Bi2La6Zn(10-10) slab (P-62m, hexagonal), 15.0 Å thick film
functional: r2SCAN+D3(BJ)
work function: 2.8 eV

Ga2La5(110) slab (Ibam, orthorhombic), 14.0 Å thick film
functional: DFT (PBEsol)
work function: 3.0 eV

Cu5RuTi6(010) slab (Cmm2, orthorhombic), 19.6 Å thick film
functional: r2SCAN+rVV10
work function: 4.3 eV

Pt2Ti(010) slab (Immm, orthorhombic), 5.7 Å thick film
functional: DFT (r2SCAN)
work function: 4.4 eV

Ti6VRh5 (Cmmm), (010) surface, 19.3 Å film
functional: DFT (r2SCAN)
work function: 4.4 eV

Ag2Pd5(001) slab (C2/c, monoclinic), 3.6 Å thick film
functional: DFT (r2SCAN)
work function: 4.5 eV

IrTi2(100) slab (I4/mmm, tetragonal), 4.6 Å thick film
functional: mBEEF
work function: 4.0 eV

GePtYb(010) slab (Pnma, orthorhombic), 6.5 Å thick film
functional: hybrid DFT (HSE06)
work function: 3.9 eV

Ag4Ge2Sr(100) slab (Cmmm, orthorhombic), 8.8 Å thick film
functional: DFT (PBEsol)
work function: 3.9 eV

NbRh5, (100) film, about 8 Å thick, with Mo for the outermost Nb
functional: rev-vdW-DF2
work function: 4.8 eV

CoS6Ti3(11-20) slab (R-3, rhombohedral), 11.5 Å thick film
functional: hybrid DFT (HSE06)
work function: 5.3 eV

LaRhSn2(001) slab (Cmcm, orthorhombic), 6.9 Å thick film
functional: hybrid DFT (HSE06)
work function: 4.0 eV